{"formula": "TiRu(100) [Pm-3m] grown on AlN(10-10) [P6₃mc], fit 2", "xc": "r2SCAN+rVV10", "remark": "this method failed a lab check: work of separation", "work of separation [J/m²]": 2.73}